DFT results

r2SCAN+rVV10//rev-vdW-DF2 gives the reaction Si2H6* + Cl* → SiH3SiH2* + HCl* on Si-terminated tetragonal MoSi2(112) precovered with 4.8 Cl per nm² (1.24 nm² cell) (remark: the same calculation in rev-vdW-DF2 missed its lab check on clean surfaces' barriers; the surface itself rearranges; the layer rearranges into a higher form than its reference, and a lower one may exist) a transition-state energy relative to the separately adsorbed reactants of 1.35 eV, an E_a of the reverse step, with the products adsorbed apart as the reference of 0.79 eV and a change in apparent activation energy relative to the clean surface, both measured from the gas phase of 0.51 eV.
RPBE//rev-vdW-DF2 gives the reaction Ir(CH2CHCH2)(CO)3* + O* → Ir(CO)3* + CH2CH(CH2)O* on Ir(211) precovered with 7.7 O per nm² (1.82 nm² cell) (remark: an adsorbed state may be short-lived; it may split as it lands; an earlier saddle may be higher) a transition-state energy relative to the separately adsorbed reactants of 0.99 eV.